DFT results

According to r2SCAN, a stack of pseudomorphic Si on Si0.75Ge0.25(001) (int. 2) (remark: not checked against measurements) has a conduction band offset (CBM of Si less that of Si0.75Ge0.25) of -0.19 eV.
At the optB86b-vdW level, monolayer InSe on a polar monolayer of α-In2Se3-type Al2Te3 (1×1 on 1×1 cells, the polar layer strained to fit, the polar layer's dipole towards InSe, which lies on its fourfold side) (remark: not checked against measurements; rough, as the gap is nearly or fully closed) shows a conduction-band offset (CBO) of InSe with respect to the polar layer of -0.883 eV and an EC of InSe relative to E_vac on the polar-layer side of the stack of -5.496 eV.